r²SCAN+rVV10 gives the band of the O-H stretch of OH bonded to Si (2 modes per cell) at the reacting site after the step O-HfBr3* + H2O → O-HfBr2(OH)* + HBr (earlier: HfBr4 binds at O-H and loses Br as HBr) on α-cristobalite SiO₂(101) surface with 4.9 single silanol groups per nm² (cell covering 1.6 square nanometres) (remark: such values missed their lab check in r2SCAN+rVV10; the product may have lower forms) an intensity-weighted mean harmonic frequency of 3794 cm⁻¹, an anharmonic wavenumber ν̃_anh (Morse approximation) of 3606 cm⁻¹ and a harmonic frequency with H replaced by D of 2763 cm⁻¹. harmonic transition-state theory on r²SCAN+rVV10//rev-vdW-DF2 gives the reaction MoHCp(CO)3* → MoCp(CO)3* + H* on Mo(110) precovered with 9.1 CO per nm² (1.75 nm² of surface per periodic cell) (remark: the same calculation in rev-vdW-DF2 missed its lab check on clean surfaces' barriers; may be too fast, as any rise to the separated fragments isn't counted) a log10 k_fwd (s⁻¹) at 200 °C of 12.1, a log10 k_fwd (s⁻¹) at 300 °C of 12.3 and a log10 k_fwd (s⁻¹) at 400 °C of 12.4. harmonic transition-state theory on RPBE//rev-vdW-DF2 gives the Zn(C₂H₅)₂* → Zn(C₂H₅)* + C₂H₅* step on acac-precovered Ir(111) (3.1 acac nm⁻²) (1.61 nm² cell, acac: acetylacetonate) (remark: the layer has a lower arrangement that the search missed; the layer rearranges into a higher form than its reference, and a lower one may exist; the search may have missed a lower arrangement of the layer; getting through the layer probably has a higher barrier; may be too fast, as any rise to the separated fragments isn't counted) a log10(s_r) at 300 °C, with s_r the reactive sticking coefficient without blocking by the layer of -28.1. r²SCAN molecular dynamics predicts that the recoil ejection of HfF(OH) from the surface of amorphous HfO2 with 6.7 OH per nm², then modified (added HF: 1.7 per nm²) (centre-of-mass kick of 10.69 eV on HfF(OH) along the outward normal, anchored by 4 Hf-O bonds, Hf 2.06 Å under the highest atom, 1.19 nm² cell, 0 K, one trajectory, fragment defined as the kicked atoms plus attached ligands, excluding any that came off) (remark: may be off, as the trajectory didn't conserve energy well; a learned potential made the glass) has a Δz(t = 17.8 fs) of the outgoing fragment of 0.53 Å, a Δz(t = 37.3 fs) of the outgoing fragment of 1.02 Å, a Δz(t = 64.3 fs) of the outgoing fragment of 1.50 Å, a Δz(t = 106.3 fs) of the outgoing fragment of 2.01 Å, a Δz(t = 155.8 fs) of the outgoing fragment of 2.50 Å and a Δz(t = 210.41 fs) of the outgoing fragment of 3.00 Å. collision-limit rate theory on r²SCAN-D4//ωB97X-D3(BJ) gives the gas-phase protolysis ZrH3Cl + H2 → ZrH4 + HCl (remark: the same calculation in ωB97M-V missed its lab check on rates; no saddle was found, and the real rate may be far lower) an upper bound on log10(k_∞/cm³ molecule⁻¹ s⁻¹) at 100 °C of -40.1, an upper bound on log10(k_∞/cm³ molecule⁻¹ s⁻¹) at 200 °C of -33.5, an upper bound on log10(k_∞/cm³ molecule⁻¹ s⁻¹) at 300 °C of -29.2 and an upper bound on log10(k_∞/cm³ molecule⁻¹ s⁻¹) at 400 °C of -26.2. r²SCAN+rVV10 gives a loss peak (mostly the Si-H stretch of SiH bonded to three Si; the higher in wavenumber of 2 such) in the infrared difference spectrum (after less before, reacting groups only, field normal to the surface, 20 cm-1 line width) of the step SiH2CH3* → SiH* + CH4(g) (at two bonded surface atoms (Si-SiH2CH3 and Si-H)) on Si(110) slab with H atoms on the remaining surface sites (cell covering 1.3 square nanometres) (remark: not checked against measurements; the product may have lower forms) a magnitude of the negative IR difference peak per cell, as the intensity of one line of equal height of 1.8 km/mol. r²SCAN gives a substitutional Ta impurity (Ta_Ru) in Ru (ruthenium metal) (P6₃/mmc) (supercell size: 96 sites) an intermediate eigenvalue of the elastic dipole tensor of 8.0 eV and a largest eigenvalue of the elastic dipole tensor of 10.4 eV. r²SCAN gives C on O's site next to La on Zr's site in monoclinic ZrO2 (P21/c) (charge +3, on the O site with 3 Zr at 2.05 to 2.16 Å) a Bader charge of one O atom 1.7 Å from the defect center of -1.32 e, a Bader charge of one O atom 2.4 Å from the defect center of -1.30 e, a Bader charge of one O atom 2.7 Å from the defect center of -1.35 e, a Bader charge of one Zr atom 2.7 Å from the defect center of 2.60 e, a Bader charge of one O atom 2.8 Å from the defect center of -1.36 e and an average net Bader charge of 2 oxygen atoms at a distance of 2.9 Å from the defect centre of -1.31 e. TASK on r²SCAN geometries predicts that C-doped BP (F-43m, 6.25% of B sites substituted, 2.7×10²¹ cm⁻³) (periodic charge-neutral doping, pristine r2SCAN lattice constants, SOC not included) (remark: not checked against measurements) has an E_F − E_CBM of the pure host at equal electron concentration with a homogeneous compensating background charge of 0.500 eV. PBEsol ΔSCF on r²SCAN+rVV10 geometries predicts that an O atom (in Cl2MoO; bonded to Mo, and to Si and Co of the surface) of reacted MoOCl4 (split into Cl2MoO (on Co and Si), Cl (on Si) and Cl (on Co and Si)) on clean CoSi₂(111) surface with Si–Co–Si trilayer termination (adsorbate coverage of 0.91 per nm²) (remark: its lab check passed, but had no case like this; other products may be lower) has an O 1s binding energy (referenced to the Fermi level, calibrated to one measured line) of 530.75 eV. r²SCAN ΔSCF on r²SCAN+rVV10 geometries gives a surface Al atom (bonded to F, H and 4 O; 1.8 Å below the adsorbate-free surface's top heavy atom) beside intact adsorbed SiHMe3 on amorphous Al2O3 with 7.2 F per nm² (coverage 0.90 per nm²) (remark: its lab check passed, but had no case like this; one small patch, and a learned potential made the glass; the surface is metastable, as it has a lower form) an Al 2p3/2 CLS relative to the substrate component of 0.49 eV, a ΔBE_initial(Al 2p3/2) vs. substrate peak of 0.55 eV and a final-state relaxation term in BE(Al 2p3/2) − BE(substrate Al 2p3/2) of -0.06 eV. PBEsol on HSE06 geometries predicts that a defect pair of Sc replacing Al and Ca replacing Al (Sc_Al–Ca_Al) in AlN (aluminum nitride) (charge 0, spin 1/2, about C1 symmetry, nucleus: Sc with 5 N at 2.01 to 2.88 Å, part of the defect, 4.0 Å from the atom with the most spin) (remark: transition-metal guests' couplings missed their lab check) has a ⁴⁵Sc isotropic hfc constant of -0.46 MHz and a (A_∥ − a_iso)/2 for the ⁴⁵Sc nucleus of 0.04 MHz.